Computed values

Formula  Symmetry  Case  Theory  Calculated band gap E_g [eV]
SrSn2O5  Pbam  -  r²SCAN  2.81
HfZr2O6  Pbca, no. 61  -  r²SCAN  4.16
BiAl3O6  P2_1/c, no. 14  -  r2SCAN+rVV10  2.71
NaAgSn2F10·2H2O  P1, no. 1  -  HSE06  4.04
calcium metaborate(IV)  -  start: r²SCAN  GW (G0W0@r2SCAN)  10.15
ordered AgGa0.5Al0.5Te2  I-4, no. 82  -  HSE06  1.64
ordered Rb0.5Na0.5S  P-62m, no. 189  -  HSE06  2.31
Co4Ge5  P-4c2, no. 116  -  r²SCAN  0.00
La4NiTi2N7  P4_2/mmc, no. 131  -  r²SCAN  0.00
NaCdP  P4/nmm  -  HSE06  0.92
LiBa3Sc2InSb2O5  I-4m2  -  r2SCANh  1.58
MgSc2TaS6  Imma, no. 74  -  r2SCAN+rVV10  0.22